formula & space group & method & remark & net spin moment [μB/atom] \\
\hline
Mo$_{7}$CS$_{16}$ & No. 8 & r2SCAN+D4 & - & 0.0 \\
NiGeTeO6 & P42nm & r2SCAN+U+rVV10 & - & 0.0 \\
Zn$_{2}$Pt$_{3}$Sr & No. 191 & r2SCAN & - & 0.0 \\
ThBa2S6 & P42/nmc & r2SCAN & - & 0.0 \\
Sr16MnV7O32 & C2/m & r2SCAN+U & the magnetic order is undecided & 0.2 \\
ordered Mg$_{0.25}$Hg$_{0.25}$Zn$_{0.5}$Se & No. 121 & r2SCAN+rVV10 & - & 0.0 \\
In$_{3}$Ag$_{5}$ & No. 15 & r2SCAN & - & 0.0 \\
Cd$_{16}$Bi$_{8}$Sb$_{7}$PO$_{48}$ & No. 146 & r2SCANh & - & 0.0 \\
Ni$_{2}$CaO$_{4}$ & No. 63 & r2SCAN & the magnetic order is undecided & 0.3 \\
Dy$_{2}$BaTe$_{4}$ & No. 62 & r2SCAN & 4f moments left out & 0.0 \\
HfTe & P4/nmm & r2SCAN & - & 0.0 \\
Ga$_{7}$Li$_{2}$ & No. 12 & r2SCAN+rVV10 & - & 0.0 \\
SrWO$_{4}$ (strontium tungstate) & No. 14 & r2SCAN+rVV10 & - & 0.0 \\
Sr2MoO5 & Pnma & r2SCAN+rVV10 & - & 0.0 \\
Ho$_{2}$Ba$_{3}$O$_{6}$ & No. 139 & r2SCAN & 4f moments left out & 0.0 \\
VCuK$_{2}$Se$_{4}$ & No. 70 & r2SCAN & - & 0.0 \\
AlMgLa$_{3}$SrO$_{8}$ & No. 38 & r2SCAN & - & 0.0 \\
Ni$_{3}$Fe$_{4}$ & No. 2 & r2SCAN+rVV10 & - & 1.9 \\
Ga$_{2}$GeSe & No. 122 & r2SCANh & - & 0.0 \\
HoRh3B2 & P6/mmm & r2SCAN & 4f moments left out & 0.0 \\
ordered ZnGe$_{0.5}$Si$_{0.5}$N$_{2}$ & No. 4 & HSE06 & - & 0.0 \\
Pd$_{32}$Fe$_{31}$Hf & No. 139 & r2SCAN & - & 1.7 \\
BiPd2SbS2 & P21 & r2SCAN+rVV10 & - & 0.0 \\
Ga5RhDy & P4/mmm & r2SCAN & 4f moments left out & 0.0 \\